Calculated properties

spinel Y₂MgTe₄, bands: hse06, direction: fastest, kelvin: 300, field: 100, length: 50, mass: 0.5 by ensemble Monte Carlo (on r2SCAN's valleys corrected by HSE06, with an input set by hand) (remark: with an input chosen by hand) => mean velocity of electrons over their first 50 nm at 100 kV/cm 0.55 10⁷ cm/s, electron mobility along the field by Monte Carlo 66 cm²/(V s)
NaBeAs (P6₃/mmc), temperature: 900, bands: hse06, carriers: holes, doping: 19 by phonons at Γ and the response to a field (r2SCAN+rVV10) => static permittivity, as AMSET was given it 10.8, polar phonon's effective energy 29 meV
Li₂Pd₂Si (Fddd) by phonons alone in r2SCAN, at 300 K => mean free path of electrons at 300 K in r2SCAN, with any correction for spin-orbit coupling 11.1 nm, phonon-limited resistivity at 300 K in r2SCAN, with any correction for spin-orbit coupling 15.38 μΩ cm
ordered ZnSiAs₀.₅P₁.₅(101) slab (C2) by r2SCAN => surface energy 0.95 J/m²
wolframite-type gallium tantalate, temperature: 300 by r2SCAN => lattice thermal conductivity in its best direction at 300 K by the Boltzmann equation in r2SCAN 11.81 W/(m K), mean lattice thermal conductivity with one isotope of each element at 300 K by the Boltzmann equation in r2SCAN 9.55 W/(m K), share of the heat-carrying phonons' scattering that is by four-phonon collisions at 300 K by the Boltzmann equation in r2SCAN 3.6 %, free path beyond which half of the heat is carried at 300 K by the Boltzmann equation in r2SCAN 37.9 nm, lattice thermal conductivity along a at 300 K by the Boltzmann equation in r2SCAN 9.95 W/(m K), lattice thermal conductivity along b at 300 K by the Boltzmann equation in r2SCAN 6.82 W/(m K)
Zr₄BN (Imma) by r2SCAN => density 6.12 g/cm³, energy above competing phases 51 meV/atom, cohesive energy 6.53 eV/atom, states at Fermi level 0.34 per eV per atom
BaErCd₄ (P6/mmm) by r2SCAN => volume 28.8 Å³ per atom
hexagonal WC (P-6m2) by r2SCAN => formation energy -0.18 eV per atom [experiment: formation enthalpy -38 kJ/mol (298 K)]
PrPtAl (P6̄2m) by isotropic Eliashberg theory in PBEsol => superconducting temperature by isotropic Eliashberg theory 0.7 K
MgIn₂Bi (P4/mmm) by r2SCAN+rVV10 => net magnetic moment 0.00 μB per atom
Ru₂Ir (Cmcm) by r2SCAN => shear modulus 196 GPa, Young's modulus 496 GPa
La₂GeCl₂ (P3̄m1) by r2SCAN+rVV10 => bulk modulus 40 GPa
DyCuSn (P6₃mc) by r2SCAN => density 8.96 g/cm³, energy above competing phases -84 meV/atom, states at Fermi level 0.12 per eV per atom
Hf₃Si₂ (P4/mbm) by optB86b-vdW => net magnetic moment 0.00 μB per atom
ZrSnTe₄ (Cmc2₁) by Boltzmann equation in r2SCAN+rVV10 (remark: relaxed again to a volume 10% larger than its try's) => share of the lattice thermal conductivity that is tunnelling between modes at 300 K by the Boltzmann equation in r2SCAN 1.91 %, ratio of the best direction's lattice thermal conductivity to the worst's at 300 K by the Boltzmann equation in r2SCAN 7.21, lattice thermal conductivity in its worst direction at 300 K by the Boltzmann equation in r2SCAN 0.83 W/(m K), mean width of the phonons, as a share of their frequency, at 300 K by the Boltzmann equation in r2SCAN 1.69 %
SrMg3GeN4 (Cm) by at 0 K, r2SCAN => largest clamped Pockels coefficient r 4.80 pm/V, clamped n³r over the permittivity along the field in the best direction 3.78 pm/V, largest clamped n³r 56.2 pm/V